Simulation summary

HSE06 predicts that ordered Cd0.75Zn0.25S (R3m) has a calculated Eg (direct) of 2.237 eV.